First-principles data

When the (100) surface of tetragonal CsCuF$_{3}$ (space group P4/mbm) (9.7 Å slab) is calculated with HSE06, the computed energy gap is 3.59 eV.

We ran r2SCAN on orthorhombic CrCuMn$_{2}$O$_{4}$F$_{4}$ (space group Immm) (remark: doubtful: it includes the strain energy of another functional's geometry) and found that its ΔE$_{f}$ is -2.14 eV/atom.

We ran LDA on triclinic K2 S1 Sb2 Se2 Te1 (space group P1) (remark: doubtful: it includes the strain energy of another functional's geometry) and found that its ΔE$_{mix}$ vs. P1 K$_{2}$Sb$_{2}$SSe$_{3}$ and P1 K$_{2}$Sb$_{2}$STe$_{3}$ is -0.559 meV per atom.

We ran PET-MAD-S 1.6+D3(BJ) (machine-learned potential) on Cd replacing Cu (site 2 of 2) in monoclinic Cu$_{2}$ZnSiS$_{4}$ (space group Pc) (1 in every 8 substituted) and found that its energy of substitution is 0.22 eV.

When the (010) surface of monoclinic Ba$_{2}$SrSn$_{2}$Sb$_{4}$ (space group C2/m) (10.7 Å slab) is calculated with r²SCAN+rVV10, the IP is 3.30 eV.

We ran r2SCAN on a neutral Te-on-Sb antisite (site 4 of 4) in orthorhombic Sb$_{4}$SeTe$_{5}$ (space group Imm2) (supercell of 30 atoms) (remark: doubtful: the cells may differ in a second way, such as a distortion that only some of them made, so their differences needn't come from the stated change) and found that its electronic DOS in a window of about ±0.4 eV centered on the Fermi energy is 0.495 states/eV per atom.

When the (100) surface of tetragonal Ag$_{4}$Cu (space group P4/nmm) (4.3 Å slab) is calculated with HSE06, the electronic DOS in a window of about ±0.2 eV centered on the Fermi energy is 0.257 states/eV per atom.

When the (11-20) surface of Co3Cu2Al2 (space group R3m) (3.9 Å film) is calculated with PBEsol, the workfunction is 4.30 eV.

When Br replacing Se in tetragonal Cs$_{4}$KCuO$_{2}$Se (space group P4/mmm) (1 in every 4 substituted) is calculated with r²SCANh, the computed widest DOS gap near the Fermi level E$_{F}$ is 1.154 eV and the max. atomic spin moment m$_{s}$ is 0.037 Bohr magnetons.

We ran B3PW91 on Ba replacing Cs (site 1 of 2) in tetragonal Cs$_{3}$ReO$_{4}$ (space group I$\bar{4}$2m) (1 in every 12 substituted) and found that its computed widest DOS gap near the Fermi level E$_{F}$ is 1.829 eV, its computed highest occupied to lowest unoccupied eigenvalue gap is 0.000 eV, its total spin moment m$_{s}$ of the cell is 1 Bohr magnetons and its max. atomic spin moment m$_{s}$ is 0.384 Bohr magnetons.

When TiMoN2 (space group P-3m1) is calculated with r2SCAN, the unit-cell parameter a is 2.863 Å, the c lattice constant is 5.542 Å, the crystallographic density D$_{x}$ is 7.253 g/cm^3, the mean NN distance is 2.138 Å and the shortest interatomic distance is 2.118 Å.

We ran PBEsol on the (101) surface of tetragonal ThAsS (space group P4/nmm) (3.6 Å slab) and found that its workfunction is 3.84 eV.

When As replacing P (site 7 of 7) in monoclinic In$_{5}$Al$_{3}$P$_{7}$Sb (space group Pm) (1 in every 14 substituted) is calculated with r2SCAN, the unit-cell parameter a is 7.150 Å, the cell parameter along the b axis is 4.129 Å, the c lattice constant is 13.65 Å, the mean dopant–neighbour distance over the 4 closest atoms is 2.581 Å and the volume change per atom is 0.636 %.

We ran PET-MAD-S 1.6 (machine-learned potential) on CsMgBi (space group P4/nmm) and found that its C44 is 8.51 GPa, its isotropic Poisson ratio (VRH) is 0.228, its isotropic aggregate V$_{P}$ is 2.531 km s⁻¹, its transverse acoustic velocity v$_{T}$ in polycrystalline form is 1.503 km s⁻¹ and its Θ$_{D}$ (elastic) is 146.9 K.

We ran PBEsol on the (100) surface of tetragonal UCuAs$_{2}$ (space group P4/nmm) (3.9 Å slab) and found that its electronic DOS in a window of about ±0.2 eV centered on the Fermi energy is 1.757 states/eV per atom, its spin polarisation near the Fermi level is 89.37 % and its max. atomic spin moment m$_{s}$ is 1.145 Bohr magnetons.

We ran PBEsol on triclinic Co$_{4}$Sb$_{4}$TeS$_{3}$ (space group P1) (remark: doubtful: the average over energy may be far from the value at the Fermi level itself, and can even change the other way) and found that its electronic DOS in a window of about ±0.4 eV centered on the Fermi energy is 0.342 states/eV per atom.

When orthorhombic Fe$_{8}$Al$_{5}$ZnGe$_{2}$ (space group Amm2) (short dopant–dopant distance) is calculated with HSE06, the electronic DOS in a window of about ±0.4 eV centered on the Fermi energy is 0.275 states/eV per atom, the spin polarisation near the Fermi level is -30.89 %, the total spin moment m$_{s}$ of the cell is 30.61 Bohr magnetons and the max. atomic spin moment m$_{s}$ is 2.694 Bohr magnetons.

When the (100) surface of orthorhombic ScCoH$_{3}$ (space group Cmcm) (6.9 Å slab) is calculated with r2SCAN, the IP is 3.40 eV.

When a neutral La-on-Sr antisite in Sr2LaSbO6 (space group P21/c) (40-atom cell, from the pure elements) is calculated with HSE06 (remark: doubtful: it includes the strain energy of another functional's geometry), the E$_{form}$ is 0.67 eV.

We ran TASK on a neutral O vacancy in a sheet of ScOBr (24-atom cell) and found that its IP is 5.48 eV.

When Bi replacing Ge in cubic Cu$_{7}$Ge (space group Fm$\bar{3}$m) (1 in every 4 substituted) is calculated with PET-OMat-S (machine-learned potential), the energy of substitution is 1.57 eV.

We ran PBEsol on a slab model of the (100) surface of KLiS (thickness ~13 Å, Cs replacing the outermost K atoms) and found that its mean NN distance is 2.650 Å, its distance between the outermost atomic planes is 11.65 Å and its d$_{NN}$ between a substituted site and the rest of the film is 3.320 Å.

We ran r2SCAN on the (100) surface of tetragonal Ti$_{2}$Mo$_{2}$N$_{3}$ (space group I4/mmm) (8.4 Å slab) and found that its mean NN distance is 2.044 Å, its distance between the top and bottom atomic planes of the slab is 6.549 Å and its shortest interatomic distance is 1.982 Å.

When S replacing O in monoclinic EuMoO$_{4}$ (space group C2/c) (1 in every 16 substituted) is calculated with HLE17 (remark: doubtful), the total spin moment m$_{s}$ of the cell is 0.000 Bohr magnetons and the max. atomic spin moment m$_{s}$ is 6.486 Bohr magnetons.